Computed values

1. H adatom on Mo(321) precovered with 7.8 H atoms per nm², cell cross-section 1.67 nm^2: rev-vdW-DF2 (remark: this method missed its lab check on clean surfaces) energy of formation from H2(g) -0.70 eV
2. vacuum-separated Hf0.5Zr0.5O2 (001) slab containing 6 cation layers and constructed from the monoclinic structure (space group P21/c), Hf and Zr ordered in alternating planes, 1 × (O → 2 F) per face per 27 Å² surface cell: PBEsol on r2SCAN+rVV10 geometries (remark: not checked against measurements) E_surf (mean of both faces, relative to the crystal and free HF and H2O at 0 K) 0.01 J/m², total energy referenced to the monoclinic (P21/c) bulk crystal and isolated HF and H2O at T = 0 K 4.4 meV per cation, parent bulk phase energy with the monoclinic (P21/c) bulk set to zero 0.1 meV per cation, E_sub per substitution of 2 F for one O on the pristine slab, using HF and producing H2O (negative when energetically favoured) -2.663 eV, magnitude of the vacuum potential step across the slab 0.07 eV